{"compound": "ZnNiSnO4", "space_group": "Imma, #74", "method": "r2SCAN+U", "average self-force constant of Zn [N/m]": 150, "average self-force constant of Ni [N/m]": 215, "average self-force constant of Sn [N/m]": 442, "average self-force constant of O [N/m]": 214}
{"compound": "chalcopyrite CdGeAs2", "space_group": "I-42d", "method": "r2SCAN+rVV10", "average self-force constant of Cd [N/m]": 93, "average self-force constant of Ge [N/m]": 180, "average self-force constant of As [N/m]": 159}
{"compound": "KHC2O4", "space_group": "P21/c", "method": "r2SCAN+rVV10", "average self-force constant of K [N/m]": 44, "average self-force constant of H [N/m]": 161, "average self-force constant of C [N/m]": 880, "average self-force constant of O [N/m]": 453}
{"compound": "MgHgSi2P4", "space_group": "I-4, #82", "method": "r2SCAN meta-GGA", "average self-force constant of Mg [N/m]": 106, "average self-force constant of Hg [N/m]": 77, "average self-force constant of Si [N/m]": 237, "average self-force constant of P [N/m]": 191}